First-principles data

Compound; Space group; Method; Result
LaZnSbO; No. 129; HSE06 with spin-orbit coupling; "HSE06 separation of the Weyl nodes closest to the Fermi level 0.00 Å⁻¹; log10 of the conduction electron concentration in cm⁻³ at 300 K (HSE06) 16.0"
BiSbTe₃; No. 10; r2SCAN+rVV10; "modulus of rigidity 19 GPa; Young's modulus of elasticity 47 GPa"
Na₄SeS; No. 123; the study of doping limits (r2SCAN+rVV10, against HSE06's band edges); "E_CBM − E_pin for n-type doping -0.73 eV; Fermi-level limit for hole doping, measured upward from the top of the valence band 0.60 eV; minimum of the electron and hole doping limits -0.73 eV"
Er₂GeO₅; No. 15; hybrid DFT (HSE06); "high-frequency dielectric constant 3.15; lowest zone-center optical phonon frequency 68 1/cm; top of the phonon spectrum at Γ with the LO–TO correction applied 857 1/cm"
MgCu₄In (211) surface; No. 216; DFT (r2SCAN); surface energy per unit area 1.41 J m⁻²
CuHgAuSnTe₃S (001) surface; No. 8; r2SCAN+rVV10; surface energy per unit area 0.14 J m⁻²
lanthanum trialuminide (LaAl₃); No. 221; DFT (r2SCAN); total magnetic moment per atom 0.00 Bohr magnetons per atom
LaYTe₃; No. 63; hybrid DFT (HSE06); volume per atom 33.8 Å³ per atom
Y₂BiO₂ (103) surface; No. 139; r2SCAN+rVV10; workfunction 3.64 eV
Zr₄AsTe₅ (100) surface; No. 12; r2SCAN+rVV10; surface energy per unit area 0.43 J m⁻²
Na₂AlRhO₄; No. 12; a fit to the RPA's screening (on r2SCAN's bands); screening wavenumber 1.42 Å⁻¹
Sc₃MgAl; No. 63; r2SCAN+rVV10; "largest site-resolved magnetic moment 0.39 μ_B; μ_0M_s 0.11 T; magnitude of the spin polarisation of the Fermi-level density of states 1 %; energy change from FM to the most stable non-FM ordering 11 meV per magnetic atom"
Gd₁₆Bi₁₅SbO₄₈; No. 146; DFT (r2SCAN); heat of formation -2.45 eV/atom
Sc₃Pt₄Al₇ (201̄) surface; No. 12; DFT (r2SCAN); surface energy per unit area 1.55 J m⁻²
ZrBe₂ (112̄2) surface; No. 191; DFT (r2SCAN); workfunction 3.76 eV
YZrGe; No. 139; DFT (r2SCAN); "largest site-resolved magnetic moment 0.19 μ_B; μ_0M_s 0.12 T; magnitude of the spin polarisation of the Fermi-level density of states 4 %; energy change from FM to the most stable non-FM ordering 6 meV per magnetic atom"